DFT results

1. ordered WS1.5Se0.5 (space group P-3m1), P-3m1 configuration, 20% heteroatomic pairs: GFN1-xTB (tight binding) cell volume per atom 17 Å³/atom
2. PbRu3O8 (space group C2/m), -2% [001] uniaxial strain: GGA-PBE cell volume per atom 12 Å³/atom
3. TiTaNb2Co4 (space group Amm2), +1.6% uniaxial strain along [001]: PET-MAD-S 1.6 (machine-learned potential) cell volume per atom 14 Å³/atom
4. Al5BN6 (space group P3m1): PET-OMAD-S (machine-learned potential) cell volume per atom 10 Å³/atom
5. Sr2HfTiO6 (space group P4/mmm), P4/mmm order with 67% unlike pairs: GGA-PBEsol cell volume per atom 13 Å³/atom
6. Sc2GaAlO6 (space group R3): MACE-MPA-0 (machine-learned potential) cell volume per atom 11 Å³/atom
7. ordered Cd0.75Zn0.25Se (space group Pm): GGA-PBEsol cell volume per atom 27 Å³/atom
8. CoCu2Pd3In6 (space group P2/m): GGA-PBE cell volume per atom 20 Å³/atom
9. LiCu (space group R-3m): vdW-DF-cx cell volume per atom 12 Å³/atom
10. In2Os2O7 (space group Fd-3m): GGA-PBEsol (remark: doubtful) cell volume per atom 12 Å³/atom
11. Ca3CS (space group Pm-3m): rSCAN cell volume per atom 23 Å³/atom
12. Ga5Al3Se6S2 (space group P3m1), -1% biaxial strain parallel to (0001): PBE+D3(BJ) cell volume per atom 23 Å³/atom